First-principles data

Compound & Symmetry & System & Method & Remark & Isotropic part of the ⁷⁵As hyperfine interaction [MHz] & ⁷⁵As anisotropic hyperfine constant b (A∥ = a + 2b) [MHz] \\
\hline
zinc-blende GaAs & #216 & H_{i}-S_{As} pair, charge +1, spin 1/2, about C3v symmetry, nucleus: As with 4 Ga at 2.44 to 2.45 Å, 8.52 Å from the atom with the most spin, mean of 3 alike & DD-PBE0 on HSE06 geometries & this charge is never the stable one; the isotropic part lacks core polarization & 22.9 & 4.99 \\